First-principles data

## wurtzite aluminium nitride in P6$_{3}$mc, #186, C at the Al position, neutral, off-center C, 1 unpaired electron
DFT (r2SCAN) results
minimum carbon–nitrogen separation within the combined coordination environment of C and its starting site: 1.49 Å
longitudinal spring constant between carbon and its nearest nitrogen atom among the neighbors of its relaxed and initial positions: 11.3 eV/Å²
d(C–N) for the 2nd–3rd closest N neighboring C or its starting site: 1.50 Å
C–N stretching force constant for the 2nd to 3rd nearest N atoms among the neighbors of C and of its initial site: 10.5 eV/Å²
carbon–nitrogen separation for the 4th closest N in the combined coordination environment of C and its unrelaxed site: 2.69 Å
radial force constant for the 4th shortest C–N contact (counting N atoms neighbouring C or its unrelaxed site): 0.6 eV/Å²

## zinc-blende boron nitride, C at the B position, uncharged, spin magnetic moment 1 μ$_{B}$
DFT-PBEsol results
radial distance R of the 3 nearest N atoms from C: 1.46 Å
C–N stretching force constant for the 3 nearest N neighbors: 17.1 eV/Å²
C–N distance (4th nearest N atom): 2.01 Å
spring constant along the line from carbon to the 4th closest nitrogen atom: 4.1 eV/Å²